| formula | symmetry | system | method | result |
|---|---|---|---|---|
| tetragonal Sr2PdNi3Sn4 | P-4m2, no. 115 | - | r2SCAN meta-GGA | cell length a 4.553 Å; lattice parameter c 10.28 Å |
| tetragonal Hf4ZrCN4 | I4mm, no. 107 | - | r2SCAN meta-GGA | cell length a 3.222 Å; lattice parameter c 22.86 Å |
| orthorhombic In4GaAlSb6 | Pmm2, no. 25 | - | r2SCAN meta-GGA | cell length a 5.614 Å; b-axis lattice constant 5.856 Å; lattice parameter c 9.563 Å |
| monoclinic ordered In0.875Ga0.125As | Cm, no. 8 | Cd-on-In substitution (Cd_In) (site 4 of 5), 7.14% Cd-doped | r2SCAN meta-GGA | cell length a 14.82 Å; b-axis lattice constant 8.529 Å; lattice parameter c 7.430 Å; mean distance between the dopant and its 4 nearest neighbours 2.618 Å; change in cell volume per atom -0.135 % |
| MgCd2SeTe2 | P1 | Sb substituting for Se (next to 2 Cd and 2 Mg), 1 in 6 | r2SCAN meta-GGA | cell length a 4.562 Å; b-axis lattice constant 9.110 Å; lattice parameter c 10.01 Å; mean distance between the dopant and its 4 nearest neighbours 2.821 Å; change in cell volume per atom 1.277 % |
| tetragonal Pt5Cu4 | I4/mmm, no. 139 | - | r2SCAN meta-GGA | cell length a 8.113 Å; lattice parameter c 3.768 Å; crystallographic density D_x 16.46 g/cm3; ⟨d_NN⟩ 2.663 Å; minimum interatomic distance 2.663 Å |
| orthorhombic Cd5ZnSTe5 | Pmm2, no. 25 | - | HSE06 hybrid DFT | cell length a 4.512 Å; b-axis lattice constant 4.512 Å; lattice parameter c 19.13 Å |
| rhombohedral Na3AsSe3 | R3c, no. 161 | Sn-on-As substitution (Sn_As), substitution level 1/4 | r2SCAN meta-GGA | cell length a 12.01 Å; lattice parameter c 8.487 Å; mean distance between the dopant and its 3 nearest neighbours 2.578 Å; change in cell volume per atom 0.863 % |
| Ca3TeO6 | P21/c | P substituting for O (site 2 of 3), 1 in 24 | HSE06 hybrid DFT | cell length a 5.638 Å; b-axis lattice constant 5.927 Å; lattice parameter c 9.805 Å; ⟨d_NN⟩ at the dopant site 2.334 Å; change in cell volume per atom 3.858 % |
| rhombohedral Pb2Sn2S3Se | R-3m, no. 166 | - | r2SCAN meta-GGA | cell length a 4.204 Å; lattice parameter c 41.21 Å; crystallographic density D_x 6.532 g/cm3; ⟨d_NN⟩ 2.954 Å; minimum interatomic distance 2.920 Å |
| rhombohedral Pb6SnTe7 | R-3, no. 148 | - | r2SCAN meta-GGA | cell length a 12.18 Å; lattice parameter c 11.34 Å |
| tetragonal LiLa2AuO2Se2 | P-4m2, no. 115 | - | DFT (PBEsol) | cell length a 4.084 Å; lattice parameter c 8.927 Å |
| rhombohedral ordered Mg0.4Cd0.6S | R3m, no. 160 | Ag-on-Mg substitution (Ag_Mg) (site 1 of 2), substitution level 1/8 | r2SCAN meta-GGA | cell length a 4.092 Å; lattice parameter c 50.34 Å; mean distance between the dopant and its 4 nearest neighbours 2.537 Å; change in cell volume per atom 0.217 % |
| Ga4AsSb3 | I-42m | Se substituting for As, 1 in 4 | r2SCAN meta-GGA | cell length a 6.060 Å; lattice parameter c 12.02 Å; mean distance between the dopant and its 4 nearest neighbours 2.595 Å; change in cell volume per atom 1.400 % |
| monoclinic Ge6Si5C | Pm, no. 6 | P-on-Ge substitution (P_Ge) (site 2 of 6), substitution level 1/12 | r2SCAN meta-GGA | cell length a 6.595 Å; b-axis lattice constant 3.835 Å; lattice parameter c 9.229 Å; mean distance between the dopant and its 4 nearest neighbours 2.357 Å; change in cell volume per atom -1.050 % |
| tetragonal ScSi2TaO8 | I-4, no. 82 | - | r2SCAN meta-GGA | cell length a 4.663 Å; lattice parameter c 10.36 Å |
| orthorhombic ordered Cd0.5Zn0.5S | Pna21, no. 33 | - | HSE06 hybrid DFT | cell length a 6.903 Å; b-axis lattice constant 8.015 Å; lattice parameter c 6.523 Å; crystallographic density D_x 4.452 g/cm3; ⟨d_NN⟩ 2.398 Å; minimum interatomic distance 2.349 Å |
| tetragonal VMo4Si10 | I4/mmm, no. 139 | As-on-Si substitution (As_Si) (site 1 of 5), 10% As-doped | r2SCAN meta-GGA | cell length a 3.205 Å; lattice parameter c 39.13 Å; mean distance between the dopant and its 10 nearest neighbours 2.636 Å; change in cell volume per atom 1.477 % |
| monoclinic AuAgC4N4 | P2/c, no. 13 | Cu-on-Ag substitution (Cu_Ag), substitution level 1/4 | r2SCAN meta-GGA | cell length a 5.855 Å; b-axis lattice constant 5.316 Å; lattice parameter c 13.00 Å; mean distance between the dopant and its 4 nearest neighbours 1.947 Å; change in cell volume per atom -2.662 % |
| monoclinic LaIn2BiSe4 | P2/m, no. 10 | - | r2SCAN meta-GGA | cell length a 7.487 Å; b-axis lattice constant 4.327 Å; lattice parameter c 7.964 Å |
| orthorhombic Ag3PSe4 | Pmn21, no. 31 | Ti-on-P substitution (Ti_P), substitution level 1/4 | r2SCAN meta-GGA | cell length a 7.970 Å; b-axis lattice constant 7.355 Å; lattice parameter c 6.698 Å; mean distance between the dopant and its 4 nearest neighbours 2.397 Å; change in cell volume per atom 0.669 % |
| TaFeGe | P63mc | - | r2SCAN meta-GGA | cell length a 4.126 Å; lattice parameter c 5.982 Å |
| CaCu2Zn9 | P6/mmm | - | r2SCAN meta-GGA | cell length a 8.250 Å; lattice parameter c 3.139 Å |
| Cd5Hg3Se2Te6 | Pmm2 | Sb substituting for Te (site 2 of 4), 1 in 12 | r2SCAN meta-GGA | cell length a 4.582 Å; b-axis lattice constant 18.44 Å; lattice parameter c 6.369 Å; mean distance between the dopant and its 4 nearest neighbours 2.760 Å; change in cell volume per atom -0.341 % |
| AlBN2 | P3m1 | Be substituting for B, 1 in 9 | r2SCAN meta-GGA | cell length a 2.871 Å; lattice parameter c 4.666 Å; ⟨d_NN⟩ at the dopant site 1.623 Å; change in cell volume per atom 1.376 % |
| monoclinic Ga4Al4P7As | Cm, no. 8 | - | r2SCAN meta-GGA | cell length a 14.41 Å; b-axis lattice constant 3.873 Å; lattice parameter c 13.41 Å |
| tetragonal CrMnRh4Al2 | P4/mmm, no. 123 | - | r2SCAN meta-GGA | cell length a 4.230 Å; lattice parameter c 6.038 Å |
| monoclinic CrMnRu2 | C2/m, no. 12 | - | DFT (PBEsol) | cell length a 5.909 Å; b-axis lattice constant 5.910 Å; lattice parameter c 2.931 Å; crystallographic density D_x 10.03 g/cm3; ⟨d_NN⟩ 2.552 Å; Cr–neighbour distance averaged over the 8 closest atoms 2.552 Å |
| tetragonal K2BeGeTe4 | I-4, no. 82 | - | HSE06 hybrid DFT | cell length a 7.720 Å; lattice parameter c 9.139 Å |
| A-site-ordered spinel CuInCr4S8 | - | P-on-S substitution (P_S) (next to 3 Cr and 1 In), substitution level 1/16 | r2SCAN meta-GGA | cell length a 10.09 Å; mean distance between the dopant and its 4 nearest neighbours 2.408 Å; change in cell volume per atom -0.191 % |
| CoAg2CuSn4 | P2/m | - | r2SCAN meta-GGA | cell length a 5.399 Å; b-axis lattice constant 4.153 Å; lattice parameter c 7.201 Å |
| triclinic LaCu2Zn10 | P-1, no. 2 | - | r2SCAN meta-GGA | cell length a 5.010 Å; b-axis lattice constant 6.774 Å; lattice parameter c 6.781 Å |